DFT results

Within HSE12s, NbMn₄In (F-43m) is found to have a magnetic moment of 2.3 μ_B/atom.
Within DFT (LDA), ZrCo₅ (F-43m) is found to have a magnetic moment of 1.0 μ_B/atom.
Within HSEsol, Ba₂V₃O₉ (P2₁) (uniaxial strain ∥ [001]: +2.25%) is found to have a magnetic moment of 0.1 μ_B/atom.
PdNi2Zn (P4/mmm) was studied in DFT-r2SCAN, where its magnetic moment equals 0.3 μ_B/atom.
Ti3Al2 (R-3m) was studied in SCAN+rVV10, where its magnetic moment equals 0.3 μ_B/atom.
GdGaO₃ (R-3c) was studied in DFT-PBEsol, where its magnetic moment equals 1.4 μ_B/atom.
Within vdW-DF, Cu2MnSnSSe3 (Cm) is found to have a magnetic moment of 0.6 μ_B/atom.
CuNiO₂ (C2/m) (-0.5% (001) biaxial strain) was studied in r2SCAN+rVV10 (remark: doubtful), where its magnetic moment equals 0.2 μ_B/atom.